Calculated properties

Calculations on the (100) surface plane of monoclinic GaAlO3 (slab thickness = 11.9 Å) with DFT (r2SCAN) yield an E_surf of 0.6 J/m². Calculations on the (11-20) surface plane of CdHgSeTe (P3m1, trigonal) (slab thickness = 6.8 Å) with SevenNet-l3i5 (machine-learned potential) yield an E_surf of 0.1 J/m². Calculations on the (100) surface plane of HfTiSi2 (Pmn2_1, orthorhombic) (slab thickness = 9.2 Å) with DFT (PBEsol) yield an E_surf of 2.1 J/m². With MACE-MPA-0 (machine-learned potential), we obtain for the (10-10) surface of wurtzite ZnO (P63mc) (8.5 Å film) an E_surf of 0.9 J/m².